First-principles data

We ran r²SCAN+U shifted to the HSE06 gap on F6FeRbSc [C2] and found that its refractive index extrapolated to infinite wavelength is 1.43, its high-frequency relative permittivity is 2.05, its n(589 nm) is 1.44, its birefringence Δn at long wavelengths is 0.017, its birefringence at a wavelength of 589 nm is 0.018 and its Abbe's number is 69.
We ran r²SCAN+rVV10 on Ba2MnZrS5 [Cmc21] and found that its DOS-weighted average of E − E_VBM over occupied S 3p states is -2.27 eV.
When Rb2HgFeBr6 [C2/m] is calculated with r²SCAN+U+rVV10, the formation enthalpy is -1.21 eV per atom.
When O9Si3TaTl [P-6c2] is calculated with hybrid DFT (HSE06), the calculated direct band gap is 5.72 eV, the calculated energy gap including spin-orbit interaction is 5.54 eV and the calculated lowest direct energy gap with spin–orbit effects is 5.56 eV.
When Mn3Pd12W [P4/mmm] is calculated with DFT (r2SCAN), the net magnetization is 0.89 μB per atom.
We ran DFT (r2SCAN) on Ti3V2Zn [P4/mmm] and found that its shear modulus of elasticity is 60.1 GPa, its tensile modulus is 155 GPa, its Poisson ratio (ν) is 0.29, its density is 5.41 g/cm3, its K is 121 GPa and its A^U is 0.67.
When O6TeZn3 [P21/c] is calculated with DFT (r2SCAN), the mean Zn Bader volume is 9.2 Å3, the mean Te Bader volume is 8.4 Å3 and the mean O Bader volume is 11.6 Å3.
We ran r²SCAN+rVV10 on GaLaTe2 [P21/m] and found that its conduction-band density-of-states effective mass is 1.0 mₑ, its conduction band effective density of states Nc at 300 K is 2.5e+19 per cm³, its energy distance from the lowest conduction band to the next is 0.30 eV, its hole effective mass is 0.33 mₑ, its hole DOS mass mdh is 0.62 mₑ and its valence band effective density of states Nv at 300 K is 1.2e+19 per cm³.